Simulation summary

rev-vdW-DF2 predicts that the reaction AlH(EtCp)* → AlH* + (EtCp)* on Al/Ru-terminated RuAl(110) has a transition-state Al–C bond length for the bond being broken of 2.71 angstrom, a modulus of the imaginary harmonic frequency of the transition structure on a rigid slab of 227 cm⁻¹, a net adsorbate charge at the transition state from Bader analysis of 0.16 e and a zero-point energy contribution to the forward activation barrier of -0.02 eV.